DFT results

Crystal	Method	Remark	Co-C distance in the transition state (breaking bond) [Å]	Net Bader charge on the adsorbate in the transition state [e]	Zero-point correction to the forward barrier [eV]
reaction Co(cyclo[CCHCHCHCH])* → Co* + cyclo[CCHCHCHCH]* on Co/Si-terminated CoSi2(110)	rev-vdW-DF2	the saddle has no imaginary mode on a rigid slab	3.23	-1.46	-0.02